First-principles data

- Li2TaNbO6 (lithium tantalum niobium oxide) (Amm2), (010) surface plane, 6.6 Å thick layer: DFT-PBE electron affinity 3.8 eV
- InGaAl2P4 (P3m1), (11-20) surface, 5.9 Å film: SCAN electron affinity 4.5 eV
- InGaSe2 (indium gallium selenide) (R3m), sheet, 4-layer stack: DFT (LDA) (remark: doubtful) electron affinity 5.4 eV
- 1T-PtSe2 (P-3m1), sheet, 1 monolayer: DFT (LDA) electron affinity 4.6 eV
- NbMoReS6 (niobium molybdenum rhenium sulfide) (Cm), sheet, 3-layer stack: PBE+D3(BJ) (remark: doubtful) electron affinity 4.5 eV
- (110)-oriented fluorite CdF2 surface, 7.7 Å thick layer: DFT-PBEsol electron affinity 4.8 eV; vs measured: CdF2 (fluorite, Fm-3m): electron affinity = 4 eV (single crystal, photoemission yield)
- CdO (cadmium oxide) (F-43m), (110) surface plane, 7.3 Å thick layer: DFT-PBE electron affinity 5.0 eV
- (11-20)-oriented Pb4S3Se surface (R-3m), 4.2 Å thick layer: HSE03 electron affinity 3.0 eV
- InAlGa2P4 (indium aluminum gallium phosphide) (Cm), (010) surface plane, 4.0 Å thick layer: PBE+D3(BJ) electron affinity 3.7 eV
- (110)-oriented Li3Cl2I surface (I4/mmm), 11.0 Å thick layer: PBE0@PBE electron affinity 1.0 eV
- Sr2HfTiO6 (strontium hafnium titanium oxide) (I4/m), (100) surface plane, 11.3 Å thick layer: DFT-PBE electron affinity 3.1 eV
- Ga2GeSiO7 (Cm), (010) surface, 12.2 Å film: DFT (LDA) electron affinity 5.7 eV
- (100)-oriented Ga3AsP2 surface (Cmc21), 11.6 Å thick layer: vdW-DF-cx electron affinity 3.8 eV
- CuInSe2 (Pmn21), (100) surface, 8.3 Å film: PBE+D3 electron affinity 4.3 eV; vs measured: CuInSe2 (chalcopyrite, I-42d): electron affinity = 4.6 eV (300 K)
- (11-20)-oriented AlGaAsSb surface (P3m1), 8.4 Å thick layer: DFT-PBEsol electron affinity 3.9 eV
- Sb4SeTe5 (C2/m), sheet, 1 monolayer: DFT (LDA) electron affinity 4.7 eV